When Ni at the Σ13 (510)[001] symmetric tilt grain boundary in bcc Mo (substituting for Mo 3.0 Å from the boundary plane, one solute atom per 0.76 nm²) is calculated with DFT-r2SCAN (remark: this method missed its lab check), the ΔE_seg (bulk Mo substitutional reference, negative = exothermic segregation) is -0.41 eV.

When solute Hf at the Mo(110)/bcc-Ta(110) CSL heterointerface (0.63 nm² of interface per solute atom, supercell with 9:8 surface cells, rotation angle 19.5°, in-plane strains in Ta of 1.1% and 1.1%) is calculated with DFT-r2SCAN (remark: not checked against measurements; an idealized interface, with no sites tried inside the Ta; an atom of the conductor has entered the other material), the min E_seg vs. substitutional solute in bulk Mo (E_seg < 0: segregation favored) is 0.15 eV.

We ran DFT-r2SCAN on Ni at the Mo/TiN coincidence phase boundary, (110) plane of Mo against the N-terminated (111) plane of TiN (solute replacing the most open Mo atom, one per 0.98 nm², 14:13 surface-cell coincidence, 0.8° rotation, strain on TiN 0.2% and -2.7%) (remark: not checked against measurements; an idealized interface, with no sites tried inside the TiN) and found that its ΔE_seg (bulk Mo substitutional reference, negative = exothermic segregation) is -0.32 eV.